DFT results

When Cd1 Pb4 S1 Te4 (R-3m, no. 166) (+3% [1-100] uniaxial strain) is calculated with HSE06, the average Poisson strain is -0.922 %.
When Al3 Pd1 Zr2 (R-3m, no. 166) (-1.5% [1-100] uniaxial strain) is calculated with r2SCAN, the average Poisson strain is 0.335 %.
We ran HSE06 on As6 Ga5 In1 (P31m, no. 157) (+3% [11-20] uniaxial strain) and found that its average Poisson strain is -0.627 %.
When TiSn3S3Se5 (P3m1) (-0.8% uniaxial strain along [1-100]) is calculated with rVV10, the average Poisson strain is 0.240 %.
We ran r2SCAN on Al2 In3 N2 P3 (R3m, no. 160) (+2.4% [1-100] uniaxial strain) and found that its average Poisson strain is -0.650 %.
We ran r2SCAN on Pt2Si (I4/mmm) (-1% uniaxial strain along [001]) and found that its average Poisson strain is 0.308 %.
We ran r2SCAN on Br6 Ca1 In2 Pb1 (R3, no. 146) (+3% [0001] uniaxial strain) and found that its average Poisson strain is -0.912 %.
When Ba5Ta4O15 (P-3m1) (-1.6% uniaxial strain along [1-100]) is calculated with HSE06, the average Poisson strain is 0.458 %.
We ran r2SCAN on Li2BaTiO4 (I-42m) (+0.75% uniaxial strain along [001]) and found that its average Poisson strain is -0.180 %.
We ran r2SCAN on Al4NSb3 (I-42m) (+3% uniaxial strain along [110]) and found that its average Poisson strain is -0.831 %.
When Ge3 Si1 (P-4m2, no. 115) (+3% [001] uniaxial strain) is calculated with r2SCAN, the average Poisson strain is -0.737 %.
When KNa4CuO2Se (P4/mmm) (-1.5% uniaxial strain along [001]) is calculated with r2SCAN, the average Poisson strain is 0.317 %.
When Ge9 Si1 (I-4m2, no. 119) (-0.8% [110] uniaxial strain) is calculated with HSE06, the average Poisson strain is 0.209 %.
We ran r2SCAN on InAl2BN4 (P-42m) (+1.2% uniaxial strain along [001]) and found that its average Poisson strain is -0.368 %.
When Ca1 Ge1 N1 (P4/nmm, no. 129) (+1% [001] uniaxial strain) is calculated with r2SCAN, the average Poisson strain is -0.188 %.
When BaPdO3 (P63mc) (-2.4% uniaxial strain along [11-20]) is calculated with r2SCAN, the average Poisson strain is 0.535 %.
When Au2 Cu1 Pt3 (P-3m1, no. 164) (-0.5% [1-100] uniaxial strain) is calculated with r2SCAN, the average Poisson strain is 0.179 %.
When Cl5 O1 Rb2 W1 (I4mm, no. 107) (-0.75% [001] uniaxial strain) is calculated with r2SCAN, the average Poisson strain is 0.240 %.
When Ag2 Hg1 S4 Sn1 (I-42m, no. 121) (+1% [001] uniaxial strain) is calculated with r2SCAN, the average Poisson strain is -0.430 %.
When β-Sn (-3% [110] uniaxial strain) is calculated with r2SCAN, the average Poisson strain is 0.843 %.
When Sb2Se2Te (R3m) (-2% uniaxial strain along [0001]) is calculated with r²SCAN+D3(BJ), the average Poisson strain is 0.400 %.
We ran r2SCAN on Hf2Cr3Mn (R-3m) (+1.2% uniaxial strain along [11-20]) and found that its average Poisson strain is -0.388 %.
We ran HSE06 on Fr1 Se2 Y1 (R-3m, no. 166) (-1.6% [11-20] uniaxial strain) and found that its average Poisson strain is 0.375 %.
When Ga2 In3 P2 Sb3 (R3m, no. 160) (-1% [0001] uniaxial strain) is calculated with r2SCAN, the average Poisson strain is 0.239 %.
We ran r²SCAN+D3(BJ) on 2H-TaSe2 (P63/mmc, no. 194) (+0.8% [1-100] uniaxial strain) and found that its average Poisson strain is -0.167 %.
We ran r²SCAN+D3(BJ) on Hf1 S2 Sn1 Te2 (P3m1, no. 156) (+1% [11-20] uniaxial strain) and found that its average Poisson strain is -0.279 %.
We ran r2SCAN on Be1 Se2 Zn1 (R3m, no. 160) (+2% [0001] uniaxial strain) and found that its average Poisson strain is -0.428 %.
When Al2AsSb (R3m) (+1% uniaxial strain along [0001]) is calculated with r2SCAN, the average Poisson strain is -0.202 %.
We ran r²SCAN+D3(BJ) on PtSnTe3S (P3m1) (-0.5% uniaxial strain along [11-20]) and found that its average Poisson strain is 0.257 %.
We ran r2SCAN on Rh1 V8 (I4/mmm, no. 139) (+1.2% [001] uniaxial strain) and found that its average Poisson strain is -0.395 %.
We ran HSE06 on Mg2 Se4 Te1 Zn3 (R3m, no. 160) (-3.6% [1-100] uniaxial strain) and found that its average Poisson strain is 1.105 %.
We ran r2SCAN on In1 O2 Rb1 (R-3m, no. 166) (+3% [0001] uniaxial strain) and found that its average Poisson strain is -0.485 %.